Calculations on niobium-site vanadium in NbSi3C4 (P3m1) (1 in 4) with DFT (PBEsol) yield an electronic density of states near the Fermi level (within about 0.4 eV) of 0.259 states/eV per atom, a spin polarization near EF of 6.26 %, a total spin magnetic moment of the cell of 2.367 μ_B and a largest local magnetic moment (spin contribution) of 0.843 μ_B.